First-principles data

Calculations on Al_{Ni} in Ni₂KSb₂P₂ [Immm] (25% Al) with r2SCAN yield a lattice constant a of 6.300 Å, a lattice constant b of 7.153 Å, a lattice constant c of 7.223 Å, a mean distance from the doped site to its 2 nearest neighbours of 2.346 Å and a change in volume per atom of 4.174 %. Calculations on a freestanding sheet of SbAsTe₃ [Pnma] (1 layer) with r2SCAN+D3(BJ)-ATM yield a calculated band gap of 0.91 eV. Calculations on the yttrium nickel selenide Y₂Ni₂Se [R3̄m] with PBEsol yield an elastic constant C13 of 62.61 GPa, an elastic constant C33 of 137.8 GPa, an elastic constant C44 of 38.00 GPa, a largest spin moment on one atom of 0.148 μB, a Poisson's ratio (Hill average) of 0.328 and a longitudinal speed of sound in a polycrystal of 4.753 km/s. Calculations on the (112̄0) surface of GaBNP [P3m1] (4.8 Å film) with HSE12s+SOC yield a calculated smallest direct gap of 2.283 eV. With BEEF-vdW, we obtain for the (101̄0) surface of Ir-Rh compound Ir₇Rh₂ [P3̄1m] (8.1 Å film) (remark: doubtful: it includes the strain energy of another functional's geometry) a surface energy of 2.74 J/m². With PBEsol+U, we obtain for a vanadium-for-nickel substitution in barium nickel oxide BaNiO₃ [P6₃mc] (1 in 6) (remark: doubtful) a calculated widest gap near the Fermi level of 0.879 eV. With HSE06, we obtain for Rbᵢ× in CaRb₂Cl₂I₂ [I4/mmm] (35-atom cell, from the pure elements) (remark: doubtful: it includes the strain energy of another functional's geometry) a formation energy of 1.87 eV. With r2SCAN+D3(BJ)-ATM, we obtain for Ir_{Ge} in GeS₂ [I4̄2d] (6.25% Ir) a net spin moment of the cell of 1 μB and a largest spin moment on one atom of 0.398 μB. With r2SCAN+rVV10, we obtain for Ga_{Ag} in 3R-InAgO₂ (1 in 7) a substitution energy of -0.47 eV. Calculations on the (112̄0) surface of SrBaNCl [R3m] (11.8 Å film) with HSE06 yield a surface energy of 0.55 J/m². With PBEsol, we obtain for the (010) surface of CrPd2Au6 [C2/m] (7.9 Å film) (remark: not the ground state) a magnetic moment of 0.47 μB per atom. With HSE06, we obtain for the (001) surface of titanium niobium germanide TiNb₂Ge₆ [C222] (20.3 Å film) a density of states within about 0.2 eV of the Fermi level of 0.461 states/eV per atom.